First-principles data

InGaZnO4 (amorphous, quench rate = 3 K/ps), Zn atom (bonded to 4 O and 1 H; to 4 O without the defect; 1.74 Å from the defect) at an O vacancy holding one H (charge +1; as H on metal; the missing O was bonded to 1 In, 1 Ga and 2 Zn; nearest metals Zn at 1.7 Å, Zn at 1.8 Å, Ga at 2.1 Å, In at 3.0 Å and Zn at 3.2 Å) by r²SCAN (remark: such values missed their lab check; a learned potential made the glass; includes a lasting rearrangement of the glass) -> ⁶⁷Zn quadrupole coupling C_Q (eQV_zz/h) 19.9 MHz, η (EFG) 0.35
amorphous indium-zinc oxide (1:5 In:Zn), Zn atom (with a share of the trapped electrons; neighbours O at 1.95, 1.97 and 1.99 Å; nearest metal Zn at 2.63 Å; 2.49 Å from the defect) at interstitial H (charge -1; as a hydroxyl; nearest metals Zn at 2.4 Å, Zn at 2.5 Å, Zn at 2.5 Å, Zn at 2.6 Å and Zn at 2.7 Å) by HSE06 on r²SCAN geometries (remark: such values missed their lab check; a learned potential made the glass; metals trap two of the electrons, and in HSE06 such forms are almost never as stable as charge +1; includes a lasting rearrangement of the glass; the sign means little, as η is near 1) -> ⁶⁷Zn quadrupole coupling C_Q (eQV_zz/h) 7.8 MHz, η (EFG) 0.95
amorphous indium-zinc oxide (1:2 In:Zn), Zn atom (bonded to 3 O; 3.36 Å from the defect) at an O vacancy holding one H (charge +1; as H on metal; the missing O was bonded to 1 In and 3 Zn; nearest metals Zn at 1.6 Å, Zn at 2.3 Å, In at 2.3 Å, Zn at 2.9 Å and Zn at 3.6 Å) by LAK on r²SCAN geometries (remark: such values missed their lab check; a learned potential made the glass; includes a lasting rearrangement of the glass) -> ⁶⁷Zn quadrupole coupling C_Q (eQV_zz/h) 48.9 MHz
amorphous mixed oxide of indium, gallium and zinc in the atomic proportions 3:2:1, Zn atom (bonded to 5 O at 1.93 to 2.12 Å), quenched sample no. 2, free of defects by HSE06 on r²SCAN geometries (remark: such values missed their lab check; a learned potential made the glass) -> ⁶⁷Zn quadrupole coupling C_Q (eQV_zz/h) 24.8 MHz